Simulation summary

Ti₂Ni₄CdGa in P4/mmm, same cell size and shape as Ti₂Ni₄InGa; DFT (LDA); density of states N(E) averaged over approximately E_F ± 0.2 eV 1.081 states/eV per atom
Cr₂N (dichromium nitride) in P4₂/mnm; r²SCAN+rVV10; density of states N(E) averaged over approximately E_F ± 0.2 eV 1.102 states/eV per atom; energy difference ΔE with respect to the P3̄1m phase 75.31 meV atom⁻¹
CoCu₁₅ in P6̄m2; HSE12s; density of states N(E) averaged over approximately E_F ± 0.4 eV 0.233 states/eV per atom; spin polarization around the Fermi energy -2.44 %; maximum spin magnetic moment on a single atom 2.124 μ_B
CoSn₄ in P4/nbm, (001) in-plane biaxial strain of +1%, no out-of-plane cell relaxation; PBEsol+DMFT; maximum PM-phase persistent d-shell moment 0.137 μ_B; max. d-shell μ_inst 1.369 μ_B; ratio of the quasiparticle effective mass to the band mass 1.211
Hf₂PtS₂Se₄ in Cm, [001] axis strained uniaxially by -1%; GW (G0W0@PBEsol); computed band gap 1.45 eV
Tl₆WO₁₂ in R3̄; evGW0@PBEsol; computed minimum direct band gap 0.722 eV
C₁₈H₁₂ in C2/c, pressurized to 2 GPa; r²SCAN+D3(BJ); electron band mass 1.00 mₑ
W4ReMo3Sn4 in Amm2, +1.5% biaxial strain in the (100) plane; DFT-r2SCAN; density of states N(E) averaged over approximately E_F ± 0.4 eV 0.406 states/eV per atom; E(ε) − E(0) 8.588 meV atom⁻¹; mean in-plane stress σ_∥ (positive = tensile) 4.563 GPa